Calculated properties

Formula & System & Method & Remark & Intrinsic coercive field from the path's steepest slope (forward) [MV/cm] & Intrinsic coercive field from the path's steepest slope (backward) [MV/cm] \\
\hline
polar orthorhombic HfO2 with Ce substituting for 12.5% of the cations & biaxially strained (0%) (001) film, single Hf28Ce4O64 SQS, coherent polarization reversal by exchange of the polar and nonpolar spacer layers & PBEsol & the same calculation in r2SCAN+rVV10 missed its lab check; real films switch at far lower fields & 13.2 & 12.3 \\
polar o-HfO2 with 6.25% of the cations replaced by Lu and 1.56% of the O sites left vacant as compensation & (111) thin film, in-plane biaxial strain 0%, one Hf30Lu2O63 quasirandom supercell, homogeneous ferroelectric switching along the Pbcm path in which O²⁻ penetrates the cation planes & PBEsol & the same calculation in r2SCAN+rVV10 missed its lab check; real films switch at far lower fields & 19.6 & 18.9 \\
AlN (wurtzite, overall cation-site occupancy: Mg 25%, Hf 25%, dopants only in every other basal plane) & no applied stress, Al24Mg12Hf12N48 supercell, polarization reversed uniformly by way of the layered hexagonal phase & PBEsol & the same calculation in r2SCAN+rVV10 missed its lab check; real films switch at far lower fields & 7.7 & 7.8 \\
Sr/W co-substituted Pca2₁ ZrO2 (Sr on 3.12% of cation sites, W on 3.12% of cation sites) & stress-free, one SQS (Zr30SrWO64), homogeneous switching, polar layers become spacers and spacers become polar & PBEsol & the same calculation in r2SCAN+rVV10 missed its lab check; real films switch at far lower fields & 8.2 & 7.7 \\
anion-substituted WZ GaN ([As] = 2.08% of anions) & no applied stress, Ga48N47As supercell, polarization reversed uniformly by way of the layered hexagonal phase & r2SCAN+rVV10 & this method missed its lab check; real films switch at far lower fields & 38.3 & 38.5 \\
wurtzite-structure AlN containing 8.33 at.% gallium and 8.33 at.% gadolinium relative to total cations & no applied stress, one quasirandom Al40Ga4Gd4N48 supercell, single-domain homogeneous reversal by way of the h-BN-type structure & PBEsol & the same calculation in r2SCAN+rVV10 missed its lab check; real films switch at far lower fields & 27.7 & 27.5 \\
polar o-Hf0.25Zr0.75O2 with 6.25% of the cations replaced by Y and 1.56% of the O sites left vacant as compensation & stress-free, single Zr23Hf7Y2O63 special quasirandom structure, collective polarization reversal through the Pbcm intermediate with oxygen crossing the cation planes & LDA & the same calculation in r2SCAN+rVV10 missed its lab check; real films switch at far lower fields & 17.1 & 15.9 \\
calcium-doped wurtzite ZnS (25% of cation sites) & no applied stress, one quasirandom Zn36Ca12S48 supercell, single-domain homogeneous reversal by way of the h-BN-type structure & PBEsol & the same calculation in r2SCAN+rVV10 missed its lab check; real films switch at far lower fields & 23.8 & 22.3 \\